DFT results

## CTe2 (Ibam), started as C2/c
MS-PBEl results
remark: doubtful: it includes the strain energy of another functional's geometry
relative energy vs. the Ibam polymorph: -0.510 meV atom⁻¹

## tetragonal ordered CaSrSi₀.₅Ge₀.₅ (#115), at a pressure of 3 GPa
HSE06 hybrid DFT results
relative volume variation: -7.335 %

## monoclinic Hf1 S3 Zr1 (#12), +0.8% [100] uniaxial strain
r2SCAN meta-GGA results
length of lattice vector a: 6.307 angstrom
unit-cell parameter b: 10.79 angstrom
c lattice constant: 6.300 angstrom
ρ_calc: 6.019 g cm⁻³
mean distance to the closest neighbouring atom: 2.523 angstrom
shortest Zr–X distance (X in the first shell): 2.564 angstrom

## PH3 (Ama2)
PBEsol+D3(BJ) results
calculated lowest direct bandgap: 4.136 eV

## rhombohedral Ag2 Au1 Cd1 Sc4 (#166)
PET-OMAD-S (machine-learned potential) results
G_Hill: 32.34 GPa
Young's modulus (Voigt–Reuss–Hill average): 86.42 GPa
elastic stiffness c11: 142.3 GPa
elastic stiffness c12: 68.19 GPa
elastic stiffness c13: 52.13 GPa
elastic stiffness c33: 160.3 GPa

## alpha-As2Te3 (C2/m)
rev-vdW-DF2 results
hole effective mass mh* harmonically averaged over directions: 0.132 m₀
experiment: hole mass = 0.5 m_e

## Pb3ZnSnS5 (R3m)
HSE06 hybrid DFT results
calculated lowest direct bandgap: 1.190 eV

## rhombohedral Co2 Pt3 (#166), constrained to the Ir₂Pt₃ lattice
r2SCAN meta-GGA results
density of states within about 0.2 eV of the Fermi energy: 1.037 states/eV per atom
spin polarization near EF: -44.25 %
maximum local spin moment: 2.128 Bohr magnetons

## trigonal Bi2 P2 Ta1 Ti3 (#156)
SCAN+rVV10 results
average volume per atom: 18.5 Å³/atom

## orthorhombic La4 S2 Sb1 Si1 (#74)
r2SCAN meta-GGA results
density of states within about 0.4 eV of the Fermi energy: 0.368 states/eV per atom

## tetragonal ordered Hg₀.₆Zn₀.₄S (#119)
HSE06 hybrid DFT results
calculated lowest direct bandgap: 1.275 eV

## tetragonal In4 Li1 Y5 (#123)
PET-OMat-S (machine-learned potential) results
frequency of the lowest Γ-point optical mode (negative values denote imaginary frequencies): 39.97 cm^-1

## tetragonal Ag3 Au1 Ca1 (#107)
LAK results
density of states within about 0.2 eV of the Fermi energy: 0.369 states/eV per atom

## tetragonal yttrium tantalate (#115), at a pressure of 7.5 GPa
r2SCAN meta-GGA results
length of lattice vector a: 3.536 angstrom
c lattice constant: 5.288 angstrom
ρ_calc: 8.385 g cm⁻³
mean distance to the closest neighbouring atom: 2.095 angstrom
shortest O–X distance (X in the first shell): 2.021 angstrom
distance from O to its farthest first-shell neighbor: 2.534 angstrom
experiment: YTaO4 (phase not stated) at ambient pressure: density = 7.5 g/cm³ (Nb-activated phosphor)

## ZrTiSSe3 (Pm), +1.5% uniaxial strain along [001]
HSE06 hybrid DFT results
calculated lowest direct bandgap: 0.759 eV

## rhombohedral Ce1 F1 N1 (#166), constrained to the ThNF lattice
DFT (PBEsol) results
remark: doubtful
conduction-band effective mass: 6.29 m₀

## Na2AlH5 (P4/mmm)
mBEEF results
hole effective mass mh* harmonically averaged over directions: 0.990 m₀

## Hg2PoTe (P4/mmm), +1% uniaxial strain along [110]
DFT (PBEsol) results
remark: without LO-TO splitting
highest-frequency Γ mode without LO–TO splitting: 115 cm^-1

## tetragonal K1 La1 O6 Sn1 Zr1 (#82), ε_biax = +1% in the (110) plane
DFT (PBEsol) results
average volume per atom: 13.6 Å³/atom

## monoclinic Ni1 Sb1 Se4 (#12), at a pressure of 2 GPa
r²SCAN+rVV10 results
density of states within about 0.2 eV of the Fermi energy: 0.611 states/eV per atom

## monoclinic Au2 Cu1 Sn4 (#12)
PET-OMAD-S (machine-learned potential) results
G_Hill: 16.34 GPa
Young's modulus (Voigt–Reuss–Hill average): 45.56 GPa
ν (Hill average): 0.394
polycrystalline longitudinal sound velocity: 3.052 km s⁻¹
isotropic aggregate VS: 1.277 km s⁻¹
elastic-constant Debye temperature TD: 153.3 K

## trigonal Nb1 Se5 Te3 W3 (#156), +1.5% [0001] uniaxial strain
r²SCAN+rVV10 results
mean strain normal to the load axis: -0.073 %

## orthorhombic Cs3 K1 O6 Rb2 (#44), ε_biax = +2.4% in the (001) plane
HSE06 hybrid DFT results
conduction-band effective mass: 0.67 m₀

## monoclinic C₈H₁₈N₂Te₄ (#12), ε_biax = -0.75% in the (100) plane
r²SCAN+D3(BJ) results
distance from H to its farthest first-shell neighbor: 1.096 angstrom